Calculated properties

- a-In–Ga–Zn–O with cation ratio In:Ga:Zn = 2:3:1, Ga atom (bonded to 5 O at 1.85 to 2.32 Å), melt-quench model no. 4, without defects: HSE06 on r2SCAN geometries (remark: such values missed their lab check; a learned potential made the glass) quadrupole coupling C_Q of ⁷¹Ga 21.8 MHz
- amorphous Ga-Zn mixed oxide with a molar Ga-to-Zn ratio of 2:1, Ga atom (bonded to 4 O at 1.80 to 1.85 Å), melt-quench model no. 3, without defects: r2SCAN (remark: such values missed their lab check; a learned potential made the glass) quadrupole coupling C_Q of ⁷¹Ga 10.7 MHz, field-gradient asymmetry η 0.14
- amorphous In-Ga mixed oxide with a molar In-to-Ga ratio of 1:5, Ga atom (with a share of the trapped electrons; neighbours O at 1.85, 1.92 and 1.94 Å; nearest metal Ga at 2.47 Å; 3.11 Å from the defect) at interstitial H (charge -1; as a hydroxyl; nearest metals Ga at 2.6 Å, In at 2.7 Å, Ga at 2.8 Å, Ga at 3.1 Å and Ga at 3.2 Å): HSE06 on r2SCAN geometries (remark: such values missed their lab check; a learned potential made the glass; metals trap two of the electrons, and in HSE06 such forms are almost never as stable as charge +1; includes a lasting rearrangement of the glass) quadrupole coupling C_Q of ⁷¹Ga -28.1 MHz, field-gradient asymmetry η 0.37
- amorphous Ga2O3, Ga atom (bonded to 4 O; 3.45 Å from the defect) at an O vacancy with one H 3.0 Å away (charge -1; as H on metal; the missing O was bonded to 3 Ga; the metals nearest to the vacant site are Ga at 1.5 Å, Ga at 1.8 Å, Ga at 2.3 Å, Ga at 3.2 Å and Ga at 3.5 Å): LAK on r2SCAN geometries (remark: such values missed their lab check; a learned potential made the glass; metals trap two of the electrons) quadrupole coupling C_Q of ⁷¹Ga -23.6 MHz